1. a free-standing (-111) film of 5 cation layers cut from monoclinic (P21/c) HfO2, at +3% biaxial strain, bare: PBEsol on r2SCAN+rVV10 geometries (remark: not checked against measurements) surface energy γ (mean of both faces, relative to the equally strained crystal) 1.3 J/m^2, ΔE vs. unstrained bulk m-phase (P21/c) 446.6 meV per cation, energy of the equally strained parent crystal relative to the unstrained bulk monoclinic (P21/c) phase 73.2 meV per cation, size of the vacuum-level shift from one face to the other 0.00 eV
2. gaseous LaCp, name: (cyclopentadienyl)lanthanum: PBE0-D3(BJ)//ωB97X-D3(BJ) (remark: not checked against measurements) vertical electron detachment energy of the anion 0.60 eV
3. Si(100)-p(2×2) (clean, buckled dimers), C atom (bonded to 3 H and Pt; C-Pt 2.10 Å) of intact adsorbed Pt(MeCp)Me3, adsorbed at an areal density of 0.85/nm²: r2SCAN ΔSCF on r2SCAN+rVV10 geometries (remark: not checked against measurements; partly dissociated, with a bond stretched by over 18%; at best metastable, as a reacted form is lower; a charge-transfer final state, so the main line may lie higher) core-level C 1s binding-energy shift (relative to C bonded to 3 H and Pt in gaseous Pt(MeCp)Me3) -1.06 eV, final-state (screening) part of the C 1s shift (relative to C bonded to 3 H and Pt in gaseous Pt(MeCp)Me3) -1.64 eV
4. TiO2 in its anatase form, C2/m phase, (101) film, biaxial strain of +0.5%: DD-PBE0 on r2SCAN+rVV10 geometries (remark: not checked against measurements) calculated E_gap 3.5 eV